According to PET-OMAD-S (machine-learned potential), Nb2S3Se (P3m1) (remark: doubtful: it includes the strain energy of another functional's geometry) has an E_rel (reference: P-6m2 ordering, 15% unlike pairs) of -3.508 meV/atom.